{"compound": "zinc-blende CdS", "space_group": "F-43m", "system": "temperature: 300", "method": "Boltzmann equation in r2SCAN+rVV10", "lattice thermal conductivity (κ_xx + κ_yy + κ_zz)/3 at 300 K (r2SCAN, BTE) [W m⁻¹ K⁻¹]": 12.75, "worst-direction phonon thermal conductivity k_ph at 300 K (Boltzmann transport, r2SCAN) [W m⁻¹ K⁻¹]": 12.75, "highest-to-lowest directional ratio of lattice thermal conductivity κ_l at 300 K obtained by solving the BTE with r2SCAN force constants": 1.00, "mean phonon Γ/ω (r2SCAN+vdW, 300 K) [%]": 0.9, "wave-like tunneling fraction of the lattice thermal conductivity at 300 K from the Boltzmann transport equation with r2SCAN [%]": 0.64, "experimental value": "CdS (P63mc): thermal conductivity = 0.2 W/(cm K) (300 K)"}
{"compound": "tetragonal SrTa2Nb2O6", "space_group": "P4/mmm, No. 123", "method": "r²SCAN", "Fermi velocity (RMS average) [10⁵ m/s]": 5.53}
{"compound": "NiCuAl3", "space_group": "Cmcm", "method": "r²SCAN", "formation energy [eV per atom]": -0.43}
{"compound": "tetragonal MgSb2O6", "space_group": "P4_2/mnm, No. 136", "method": "r²SCAN", "density [g cm⁻³]": 5.99, "formation energy ΔE_cp relative to the most competing phases [meV/atom]": -139, "cohesive energy [eV per atom]": 4.60, "experimental value": "density = 5.7 g/cm³ (bystromite, natural mineral)"}
{"compound": "Ra2LuTaO6", "space_group": "Fm-3m", "method": "PBE0", "net spin moment [Bohr magnetons per atom]": 0.00}
{"compound": "stibiocolumbite (NbSbO4)", "method": "MPB, on r2SCAN with the gap of HSE06", "smallest centre-to-centre separation of a waveguide pair at λ = 450 nm [nm]": 535}
{"compound": "Zr4Mo3Re3Tc2", "space_group": "P4/mmm", "method": "the bands' velocities (r2SCAN, with PBEsol's spin-orbit correction)", "ω_p (r2SCAN + SOC correction, if any) [eV]": 4.69}
{"compound": "monoclinic MgBe7Te8", "space_group": "C2, No. 5", "method": "r2SCAN+rVV10", "net spin moment [Bohr magnetons per atom]": 0.00}